Simulation summary

formula	system	method	r(Si–O_leaving) [angstrom]	abs(ν_imag) [1/cm]
third transition state in the aqueous cleavage of the Si-O bond of Si(OSi(OH)3)2(OH)-OSi(OH)3 (a cluster model of SiO2) by water (helped by H3PO4)	3 further explicit waters, etchant at 1 mol/L, associative path; at this point: Si-O breaks	B3LYP-D4/C-PCM	2.284	125